TaPtCuZn (space group No. 216) | HSE06 | incompressibility: 200 GPa
NbIrSi (space group F-43m) | PBEsol | incompressibility: 220 GPa
RbKCa2As2 (space group P4mm) | PBEsol | incompressibility: 23 GPa
CaZnCl4 (space group No. 88) | PBEsol | incompressibility: 42 GPa
CrWPt10 (space group I4/mmm) | MACE-MPA-0 (machine-learned potential) | incompressibility: 254 GPa
InGa3P2Bi2 (space group No. 38) | PBEsol | incompressibility: 54 GPa
YInSe2 (space group R3m) | PET-OMAD-S (machine-learned potential) | incompressibility: 39 GPa
TiGaB (space group No. 187) | r2SCAN | incompressibility: 165 GPa